According to r²SCAN, HfPtSn (F$\bar{4}$3m) (no spin) has a calculated band gap of 1.1 eV.

At the HSE level, Rb3As7 (R-3) shows a calculated least direct gap of 2.22 eV.

According to r²SCAN+U, Ac2CoMoO6 (P-1) has a density of 8.76 g/cm³ and an energy above competing phases of 8 meV/atom.

According to r²SCAN+rVV10, FeNRb (P4/nmm) has a volume of 21 Å³ per atom.